{"compound": "one H2 molecule on free-standing monolayer h-BN with a six-atom hole (one ring) whose 6 rim atoms each carry one H", "system": "at the transition state for passing through", "method": "HSE06-D3(BJ) on r2SCAN+rVV10 geometries", "theoretical gap between the filled and empty levels at Γ (in a periodic sheet of 72 atoms) [eV]": 5.47}
{"compound": "fluorinated silica glass (SiOF) at 7 at.% F (simulated as Si₃₆F₈O₆₈)", "system": "reaction Si-F + HBr → Si-Br + HF of one molecule with one Si-F bond, one typical site, r(Si–F) = 1.57 Å, CN of attacked Si = 1 F + 3 O, CN of leaving F = 1 Si", "method": "transition-state theory on r2SCAN+rVV10", "remark": "not checked against measurements; the glass is a bond-switching model; no tunnelling or back reaction", "log10 of the prefactor in s⁻¹ (including the zero-point term, 900 °C)": 11.6}
{"compound": "3-atom W cluster on bare bixbyite In2O3(111)", "system": "lowest-energy configuration found, surface reaction allowed", "method": "rev-vdW-DF2", "remark": "the same calculation in r2SCAN+rVV10 missed its lab check; may include a change of the surface itself; it reacts with the surface, and a lower structure may well be missing", "binding energy per atom against isolated adatoms (positive if bound) [eV]": -0.52, "energy per atom relative to the bulk metal [eV]": 1.07, "binding energy per atom against free atoms (positive if bound) [eV]": 7.66}
{"compound": "the reaction SiClF3* → SiClF2* + F* on Ni/Si-terminated NiSi(010) (axes b < a < c)", "method": "harmonic transition-state theory on RPBE//rev-vdW-DF2", "remark": "the reactant is unbound in this method, so this means little", "log10 of the forward rate constant in s⁻¹ (200 °C)": 1.3, "log10 of the forward rate constant in s⁻¹ (300 °C)": 3.2, "log10 of the forward rate constant in s⁻¹ (400 °C)": 4.5}
{"compound": "polar orthorhombic ZrO₂ whose cation sites are 6.25% Y and 3.12% Si, with 1.56% of the O sites vacant to compensate", "system": "zero stress, single Zr₂₉Y₂SiO₆₃ SQS, single domain, axis 1 ∥ long axis, axis 3 ∥ P (fluorite reference)", "method": "r2SCAN+rVV10", "remark": "not checked against measurements", "piezoelectric constant d31 [pm/V]": 0.3, "piezoelectric constant d32 [pm/V]": -3.0, "piezoelectric constant d15 [pm/V]": 2.5, "piezoelectric constant d24 [pm/V]": 13.2}
{"compound": "amorphous indium gallium zinc oxide with an atomic ratio of In:Ga:Zn = 2:1:1", "system": "O atom (bonded to 2 In, 1 Ga and 1 Zn; to 1 In, 1 Ga and 1 Zn without the defect; 2.58 Å from the defect) at an O vacancy holding one H (charge -1; as H on metal; the missing O was bonded to 1 In and 2 Ga; nearest metals Ga at 1.9 Å, In at 2.0 Å, Ga at 2.7 Å, Zn at 3.1 Å and Zn at 3.3 Å)", "method": "DFT (r2SCAN)", "remark": "not checked against measurements; a learned potential made the glass; it may ionize in a larger cell; metals trap two of the electrons, and in HSE06 such forms are almost never as stable as charge +1; without the cell's charged background, about 0.2 eV higher per unit of positive charge; with the core hole its sign may differ", "initial-state O 1s binding-energy shift (relative to its element's mean in the defect-free film) [eV]": 0.04, "initial-state O 1s binding-energy shift (relative to the same atom without the defect) [eV]": 0.30}
{"compound": "a parallel bilayer of SnS2 on GaSe with its upper layer shifted 7/12 of the cell's long diagonal from AbbA AbC stacking", "system": "sites lettered from the bottom, anions in capitals, strained to a common lattice, AbbA BcA is at 1/3", "method": "r2SCAN+rVV10", "remark": "not checked against measurements", "energy relative to AbbA BcA stacking [meV per unit cell]": 13.04, "interlayer spacing between the facing atomic planes [Å]": 3.260, "electrostatic potential step (vacuum above minus below) [mV]": -33.9}
{"compound": "wurtzite AlN alloyed with Be and Hf at 4.17% and 4.17% of the cation sites, respectively", "system": "stress-free, Al₄₄Be₂Hf₂N₄₈ SQS supercell, one configuration, monodomain", "method": "DFT (LDA)", "remark": "the same calculation in r2SCAN+rVV10 missed its lab check", "piezoelectric constant d33 [pm/V]": 7.3, "piezoelectric constant d31 [pm/V]": -2.9, "piezoelectric constant d15 [pm/V]": -3.0, "piezoelectric constant d33,f of a clamped film (along c) [pm/V]": 5.26}
{"compound": "zinc-blende ZnS", "space_group": "F-43m", "system": "N on S's site, in its lowest form at each charge", "method": "DD-r2SCAN", "remark": "not checked against measurements", "isotropic principal value of the elastic dipole (positive if it expands the crystal) (charge -1, Fermi level at the valence band top) [eV]": -9.8}
{"compound": "N/Mo(100) with 10.1 N atoms nm⁻² adsorbed on the originally clean surface", "system": "removal of one surface atom as Mo(g), 0.79 nm² surface cell", "method": "r2SCAN+rVV10", "remark": "not checked against measurements; a rebuilt layer, which a real surface needn't reach; an upper bound; r2SCAN+rVV10's magnetism here may be an artefact", "removal energy (at the easiest site found, with any ligands taken from the surface) [eV]": 6.80}
{"compound": "amorphous Si₃N₄ surface with 4.3 NH₂ nm⁻² and 4.3 NH nm⁻²", "system": "Mo(CO)6 adsorbed on a full inhibitor layer of butyltrihydroxysilane (bound by Si(nBu)(OH)3 + NH2* → SiC4H11O3* + NH3; 3.4 per nm²), less one molecule per cell,, 1.16 nm² supercell", "method": "transition-state theory on r2SCAN+rVV10", "remark": "not checked against measurements; one patch of a glass that a learned potential made; the reference layer relaxed to a lower form; the slab has a lower form; with estimated vibrations", "Arrhenius activation energy of molecular desorption (250 °C) [eV]": 0.71, "log10 of the prefactor of molecular desorption in s⁻¹ (250 °C)": 16.4, "log10 of the rate constant of molecular desorption in s⁻¹ (150 °C)": 8.0, "log10 of the rate constant of molecular desorption in s⁻¹ (250 °C)": 9.6, "log10 of the rate constant of molecular desorption in s⁻¹ (350 °C)": 10.7}
{"compound": "addition reaction MoOCl₃ + NH₃ → Mo(NH₂)(OH)Cl₃ in the gas phase", "method": "PBE0-D3(BJ)//ωB97X-D3(BJ)", "remark": "not checked against measurements", "reaction enthalpy at 298 K [kJ/mol]": -8.7}
{"compound": "gaseous VBr", "system": "name: vanadium monobromide", "method": "r2SCAN-D4//ωB97X-D3(BJ)", "remark": "not checked against measurements", "vertical electron affinity [eV]": 0.89}
{"compound": "ZnO", "system": "V_Zn center, charge +1, spin 3/2, about C3v symmetry, nucleus: Zn with 4 O at 1.96 to 1.98 Å, 3.58 Å from the atom with the most spin, mean of 3 alike", "method": "DD-PBE0 on HSE06 geometries", "quadrupole coupling eQVzz/h of ⁶⁷Zn [MHz]": -1.80, "net spin on the atom (in its Voronoi cell) [electrons]": -0.001}
{"compound": "gas-phase ion-pair formation e⁻ + VCl3(NHMe) → VCl2(NHMe)⁺ + Cl⁻ + e⁻", "method": "PBE0-D3(BJ)//ωB97X-D3(BJ)", "remark": "not checked against measurements; the double hybrid and the other functionals disagree", "thermochemical threshold energy at 0 K [eV]": 8.05}
{"compound": "gaseous HfCl2(OMe)", "system": "name: dichloro(methoxo)hafnium", "method": "ωB97M-V//ωB97X-D3(BJ)", "Hf 5d share of the orbital emptied by vertical ionization [%]": 59, "Hf 6s share of the orbital emptied by vertical ionization [%]": 34, "share of the orbital emptied by vertical ionization that lies outside the free atoms' occupied shells [%]": 7, "root-mean-square radius of the orbital emptied by vertical ionization [Å]": 1.6}